First-principles data

With HSE06+D3(BJ)//r2SCAN+rVV10, we obtain for a 4-atom Fe cluster on a single sheet of h-BN (minimum-energy configuration found, non-reacted with the surface) (remark: the same calculation in r2SCAN+rVV10 missed its lab check) an Eb/n relative to isolated adatoms (positive = attractive) of 1.20 eV, an E_bind per atom, free-atom reference (positive = stable) of 1.24 eV and a binding energy relative to separate adsorbed clusters of 2 and 2 atoms (positive if bound) of 2.68 eV. With r2SCAN, we obtain for a Co_Sc center in C-type scandium(III) oxide (substitutional site 8a, coordination number 6 with O ligands, mean bond length at the site 2.12 Å) a local magnetic moment on the Co atom in charge state -1, within its PAW sphere of 2.68 μ_B and a local magnetic moment on the Co atom in charge state -2, within its PAW sphere of 2.00 μ_B. Calculations on an N atom (in C2H6N; bonded to 2 C, and to Sn of the surface) of reacted HfCp(NMe2)3 (split into C9H17HfN2 (on O) and C2H6N (on Sn)) on clean rutile SnO₂(110) surface (adsorbate coverage of 0.78 per nm²) with r2SCAN on r2SCAN+rVV10 geometries (remark: other products may be lower) yield a ground-state Bader charge of N of -1.21 e, a Bader charge of N with the core hole (hole charge included) of -1.18 e and a Bader electrons gained by the adsorbate upon core-hole creation (overestimates the charge transfer) of 0.31. Calculations on a wurtzite-type Al₀.₆₇Sc₀.₃₃N(0001) capacitor with Ti-terminated TiN(111) electrodes at zero bias (8 cation planes thick, ordered alloy with zigzag chains of the rarer cation, rock-salt TiN strained to fit the film, single domain, with Ga in place of all the outermost cations at its top interface, polarized toward the top interface) with r2SCAN+rVV10 (remark: not checked against measurements) yield a bulk ⟨Δz⟩ (mean out-of-plane polar cation–anion offset) of 0.50 angstrom. Calculations on the reaction Si-CH3 + HBr → Si-Br + CH4 of one molecule with one Si-CH3 bond in organosilicate glass (SiCOH) with CH3/Si = 1/3 (Si₃₀C₁₀O₅₅H₃₀ model) (minimum from a search over such bonds) with rev-vdW-DF2 on r2SCAN+rVV10 geometries (remark: barely checked against measurements; the glass is a bond-switching model; probably about 0.2 eV too low, to judge by coupled cluster on molecules) yield a transition-state energy relative to the gas-phase molecule and pristine glass of 1.30 eV. With PBE0-D3(BJ) on r2SCAN+rVV10 geometries, we obtain for the reaction Si-O + NH3 → Si-NH2 + H-O of one molecule with one Si-O bond in non-crystalline TiSi₂O₆ (attack on Si with 4 O ligands, at one bond of length 1.66 Å selected for a low TS, leaving O attached to 1 Si and 1 Ti at 142° relative to the bond) (remark: barely checked against measurements; a learned potential made the glass; other bonds change too; probably about 0.2 eV too low, to judge by coupled cluster on molecules; the search is unsure in glasses with a metal; the highest of 2 saddles; counted from a lower form of the glass) a transition-state energy relative to the gas-phase molecule and pristine glass of -0.07 eV. Calculations on Ni on La's site in hexagonal La2O3 (P-3m1) (net spin 1 μB at charge -2 and 0 μB at charge -3) with HSE06 (remark: it has rearranged away from the named sites; a lower electronic state was found; the carrier changes its orbital on the way; the host also self-traps holes; from an extrapolated curve; such barriers missed their lab check, and real ones can be far lower) yield a classical barrier to hole trapping by the defect in charge state -3, from configuration-coordinate curves of 2.19 eV. Calculations on gaseous Te(OH)(OMe) (name: hydroxo(methoxo)tellurium) with G0W0@ωB97X-D3(BJ)//ωB97X-D3(BJ) yield a binding energy of the occupied level numbered 1 from the HOMO, degenerate sets counted once of 8.3 eV.